| formula | symmetry | theory | remark | result |
|---|---|---|---|---|
| rhombohedral BaIr2Cd | #166 | DFT (PBEsol) | - | calculated band gap 0.0 eV |
| MoAs2 | C2/m | hybrid DFT (HSE06) | - | density of states within about 0.2 eV of the Fermi level 0.209 states/eV per atom |
| CaGa2Si2 | P63/mmc | hybrid DFT (HSE06) | doubtful | density of states within about 0.2 eV of the Fermi level 0.298 states/eV per atom |
| orthorhombic Ta2Mo2CN | #44 | DFT (PBEsol) | - | formation energy -0.5 eV per atom |